## Ag1 As4 Ga1 Ge1 Si1 (I4̄, No. 82)
r²SCAN results
mean atomic volume: 22.9 Å3/atom

## Ga8 Sn3 Te17 (P4, No. 75)
r2SCAN+rVV10 results
mean atomic volume: 31.5 Å3/atom